We ran PET-OMATPES scaled to r2SCAN, in a cluster expansion on structures that the potential relaxed and DFT didn't on FeNiBa2O6 (space group R-3m, no. 166) (pair: Fe Ni) (remark: or higher) and found that its temperature of full disorder by a learned potential's cluster expansion, scaled to DFT is 4000 K.